Simulation summary

| crystal | space group | system | functional | maximum distance from Li to its first-shell neighbors [angstrom] | lattice strain perpendicular to the (001) planes [%] |
|---|---|---|---|---|---|
| FeLi2O3 | C2/m | -1% biaxial strain in the (001) plane | DFT (PBEsol) | 2.119 | 0.523 |